r2SCAN+D3(BJ) gives Ca₂Ti₃O₈ (110) in C2/m (15.7-Å-thick slab) a surface energy σ of 1.17 J/m².